First-principles data

Crystal, Case, Method, Bader charge of P (one atom 5.2 Å from the defect's centre) [e], Bader charge of P (one atom 5.3 Å from the defect's centre) [e], Bader charge of P (one atom 5.4 Å from the defect's centre) [e], Bader charge of P (mean over 2 atoms 5.6 Å from the defect's centre) [e], Bader charge of P (one atom 6.2 Å from the defect's centre) [e], Bader charge of In (one atom 6.2 Å from the defect's centre) [e]
indium monophosphide, "N_P–V_P, charge state -1", r2SCAN, -0.83, -0.82, -0.84, -0.83, -0.83, 0.81